Computed values

We ran MACE-MPA-0 (machine-learned potential) on FePd [P6_3/mmc, #194] and found that its shear modulus (Hill average) is 62.67 GPa, its Young's modulus (Hill average) is 166.8 GPa, its elastic constant C11 is 253.0 GPa, its elastic constant C12 is 142.6 GPa, its elastic constant C13 is 93.57 GPa and its elastic constant C33 is 316.3 GPa.

We ran PET-OMat-S (machine-learned potential) on In2GaNAs2 [Imm2] and found that its shear modulus (Hill average) is 30.99 GPa and its Young's modulus (Hill average) is 80.28 GPa.

We ran MACE-MPA-0 (machine-learned potential) on Ba3NP [Pm-3m, #221] (on the lattice of Sr3NP) and found that its shear modulus (Hill average) is 30.08 GPa, its Young's modulus (Hill average) is 80.00 GPa, its elastic constant C11 is 152.0 GPa, its elastic constant C12 is 41.59 GPa, its elastic constant C44 is 19.54 GPa and its Poisson's ratio (Hill average) is 0.330.

We ran MACE-MPA-0 (machine-learned potential) on YPtBi [F-43m] and found that its shear modulus (Hill average) is 34.70 GPa, its Young's modulus (Hill average) is 91.78 GPa, its elastic constant C11 is 135.2 GPa, its elastic constant C12 is 61.69 GPa, its elastic constant C44 is 33.39 GPa and its Poisson's ratio (Hill average) is 0.323.

When MoNbN [P3m1, #156] is calculated with PET-OMat-S (machine-learned potential), the shear modulus (Hill average) is 79.49 GPa, the Young's modulus (Hill average) is 213.2 GPa, the elastic constant C11 is 350.3 GPa, the elastic constant C12 is 124.7 GPa, the elastic constant C13 is 171.3 GPa and the elastic constant C33 is 394.4 GPa.

When ordered ScAl0.5Ga0.5P2 [P4/mmm, #123] is calculated with PET-MAD-S 1.6 (machine-learned potential), the shear modulus (Hill average) is 53.22 GPa, the Young's modulus (Hill average) is 134.3 GPa, the elastic constant C11 is 186.9 GPa, the elastic constant C12 is 59.91 GPa, the elastic constant C13 is 42.84 GPa and the elastic constant C33 is 182.6 GPa.

We ran MACE-MPA-0 (machine-learned potential) on ordered Cd0.8Hg0.2Se [I-4, #82] and found that its shear modulus (Hill average) is 12.71 GPa, its Young's modulus (Hill average) is 34.35 GPa, its elastic constant C11 is 52.11 GPa, its elastic constant C12 is 29.53 GPa, its elastic constant C13 is 33.98 GPa and its elastic constant C33 is 47.79 GPa.

When cubic perovskite PbSnO3 [Pm-3m, #221] is calculated with LAK, the shear modulus (Hill average) is 92.03 GPa, the Young's modulus (Hill average) is 233.3 GPa, the elastic constant C11 is 291.9 GPa, the elastic constant C12 is 105.3 GPa and the elastic constant C44 is 91.20 GPa.

When Al2PAs [Cm] is calculated with GFN1-xTB (tight binding), the shear modulus (Hill average) is 33.29 GPa and the Young's modulus (Hill average) is 85.97 GPa.

When TiPtPd2Ge2 [P2/m] is calculated with PET-OMAD-S (machine-learned potential), the shear modulus (Hill average) is 33.19 GPa and the Young's modulus (Hill average) is 93.17 GPa.

We ran SevenNet-l3i5 (machine-learned potential) on BiSbTe3 [Cc, #9] and found that its shear modulus (Hill average) is 5.25 GPa, its Young's modulus (Hill average) is 14.16 GPa, its Poisson's ratio (Hill average) is 0.350, its longitudinal speed of sound in a polycrystal is 1.847 km/s, its transverse speed of sound in a polycrystal is 0.888 km/s and its elastic Debye temperature is 90.33 K.

When Hg2Ta2O7 [Fd-3m] is calculated with MACE-MPA-0 (machine-learned potential), the shear modulus (Hill average) is 67.32 GPa, the Young's modulus (Hill average) is 175.8 GPa, the elastic constant C11 is 230.0 GPa, the elastic constant C12 is 111.5 GPa, the elastic constant C44 is 73.30 GPa and the Poisson's ratio (Hill average) is 0.306.

We ran DFT (PBEsol) on In2GaSb3 [P3m1] and found that its shear modulus (Hill average) is 22.74 GPa, its Young's modulus (Hill average) is 58.37 GPa, its elastic constant C11 is 78.22 GPa, its elastic constant C12 is 29.47 GPa, its elastic constant C13 is 25.73 GPa and its elastic constant C33 is 86.58 GPa.

When Sr2HfNbO6 [P4/mmm, #123] is calculated with SevenNet-0 (machine-learned potential), the shear modulus (Hill average) is 69.50 GPa, the Young's modulus (Hill average) is 182.1 GPa, the elastic constant C11 is 249.0 GPa, the elastic constant C12 is 143.3 GPa, the elastic constant C13 is 88.31 GPa and the elastic constant C33 is 302.2 GPa.

We ran SevenNet-l3i5 (machine-learned potential) on In3PAs2 [I-4m2, #119] and found that its shear modulus (Hill average) is 24.89 GPa, its Young's modulus (Hill average) is 64.07 GPa, its elastic constant C11 is 85.16 GPa, its elastic constant C12 is 25.90 GPa, its elastic constant C13 is 37.70 GPa and its elastic constant C33 is 78.52 GPa.

We ran PET-OMat-S (machine-learned potential) on CSi7 [Pm, #6] and found that its shear modulus (Hill average) is 64.04 GPa, its Young's modulus (Hill average) is 157.9 GPa, its Poisson's ratio (Hill average) is 0.233, its Vickers hardness (empirical estimate) is 9.670 GPa, its longitudinal speed of sound in a polycrystal is 8.620 km/s and its transverse speed of sound in a polycrystal is 5.085 km/s.